Calculated properties

With SevenNet-l3i5 (machine-learned potential), we obtain for orthorhombic CSi₅ (space group Cmc2₁) an energy of formation of 0.26 eV per atom.

Calculations on rhombohedral Ti₄Cr₂AlSn (space group R-3m) with PBE yield an energy of formation of -0.15 eV per atom.

Calculations on orthorhombic La₂PdCoSi₄ (space group Amm2) with PBE yield an energy of formation of -0.67 eV per atom.

Calculations on hexagonal VW₂MoS₈ (space group P-6m2) with PBE+D3(BJ) yield an energy of formation of -0.99 eV per atom.

With PBEsol, we obtain for rhombohedral Y₂Sc₂AlN₅ (space group R3m) (remark: doubtful: it includes the strain energy of another functional's geometry) an energy of formation of -1.73 eV per atom.

Calculations on HfSi3N4 (space group P4/mmm) with PBEsol (remark: doubtful) yield an energy of formation of -0.23 eV per atom.

Calculations on orthorhombic RbNiHfO₄ (space group Imm2) with PBE+U yield an energy of formation of -2.31 eV per atom.

With PBEsol, we obtain for TiNb2TaC4 (space group P2/m) an energy of formation of -0.75 eV per atom.